Computed values

When MgGa2ZrN4 [R3m, #160] is calculated with GGA-PBEsol, the calculated minimum direct band gap is 2.04 eV.

We ran rev-vdW-DF2 on Hg3(SO4)S2 [Cm] and found that its calculated minimum direct band gap is 2.09 eV.